Q: What does SevenNet-l3i5 (machine-learned potential) give for Mg₃SnSeTe₃ (Pmm2)?
A: The E_form is -0.73 eV per atom.

Q: What does PET-OMat-S+D3(BJ) (machine-learned potential) give for BeKBr₃ (Cmc2₁) (remark: doubtful: it relaxed to a cell whose proportions differ from the given one's by over 8%)?
A: The E_form is -1.56 eV per atom.